Computed values

1. AuCoSr2P2 (space group P-6m2, hexagonal): PET-OMat-S (machine-learned potential) formation energy per atom -0.74 eV per atom
2. LuWN3 (space group P21/m): GGA-PBEsol transverse wave speed cT in a polycrystalline solid 2.218 km/s, Debye temperature from elastic constants 301.1 K
3. Ti2CoIr2CuGa2 (space group P-4m2): MACE-MPA-0 (machine-learned potential) lowest zone-center optical phonon frequency (negative if imaginary) 53.06 cm^-1
4. RaMgPH (space group P3m1): DD-r²SCANH calculated min. direct gap 3.465 eV
5. L21 AlCu2Ti, -1.5% uniaxial strain along [110]: EAM (force field) (remark: without LO-TO splitting) top zone-centre optical mode 259 cm^-1
6. TaRb2CsSe4 (space group I-42m, tetragonal): GGA-PBEsol effective mass of electrons 0.83 m_0
7. PtRu2 (space group P6_3/mmc, hexagonal): r²SCAN ρ 15.55 g cm⁻³, average distance from each atom to its closest neighbor 2.616 Å, a 2.729 Å, lattice constant c 13.16 Å, ⟨dNN⟩ (Pt site, 12-fold coordination) 2.750 Å
8. Ta2ZrNbN4 (space group Pmm2, orthorhombic): AM05 V/N 10.8 Å³/atom
9. CuMn (space group P4/mmm, tetragonal), on the lattice of MnPd: HISS density of electronic states g(E) within roughly 0.4 eV on either side of the Fermi level 0.327 states/eV per atom, ω_max(Γ) of the simulation cell 193.1 cm^-1, largest local magnetic moment (spin contribution) 4.655 μB
10. Cd4S2SeTe (space group C2/m): r²SCAN+SOC density of electronic states g(E) within roughly 0.2 eV on either side of the Fermi level 0.115 states/eV per atom
11. MoV3Si2 (space group Fmm2, orthorhombic): HSE V/N 13.3 Å³/atom
12. Sn4CuPd2 (space group R-3m, rhombohedral), at 2 GPa: r²SCAN a 4.272 Å, lattice constant c 27.06 Å, ρ 8.751 g cm⁻³, average distance from each atom to its closest neighbor 2.655 Å, min. Sn–1NN distance 2.671 Å, first-shell Sn bond distance (max.) 3.422 Å
13. YLi2O6I (space group R-3, rhombohedral), at 12 GPa: SevenNet-0+D3(BJ) (machine-learned potential) V/N 10.7 Å³/atom
14. TiSnSi2O7 (space group C2, monoclinic): SevenNet-0 (machine-learned potential) formation energy per atom -2.55 eV per atom
15. WZr3O8 (space group P1, triclinic): GGA-PBEsol formation energy per atom -3.01 eV per atom
16. sphalerite ZnSe: r²SCAN average lattice thermal conductivity at 300 K 19.73 W m⁻¹ K⁻¹, orientation-averaged phonon thermal conductivity at 300 K for isotopically pure material 20.99 W m⁻¹ K⁻¹; vs measured: thermal conductivity 19 W/(m K) (sphalerite)
17. Ni5Sc (space group F-43m, cubic): MVS density of electronic states g(E) within roughly 0.2 eV on either side of the Fermi level 1.353 states/eV per atom
18. Bi2Au3K2Cs (space group R-3m, rhombohedral): SevenNet-l3i5 (machine-learned potential) V/N 34.8 Å³/atom
19. dolomite-type MgSrC2O6, -1% biaxial strain in the (0001) plane: SevenNet-l3i5 (machine-learned potential) V/N 11.8 Å³/atom
20. CuTi5 (space group Cmmm, orthorhombic): GGA-PBEsol V/N 15.6 Å³/atom
21. Te2SeSO8 (space group Cm): r²SCAN first-shell Se bond distance (max.) 1.721 Å
22. Sn2AlTaO6 (space group R-3): MACE-MPA-0 (machine-learned potential) formation energy per atom -2.29 eV per atom
23. CoCuPt8 (space group Cmmm): DFT-LDA (remark: doubtful: it includes the strain energy of another functional's geometry) formation energy per atom 0.00 eV per atom
24. Li2RbCsBr2Cl2 (space group Amm2, orthorhombic): r²SCAN effective mass of electrons 0.43 m_0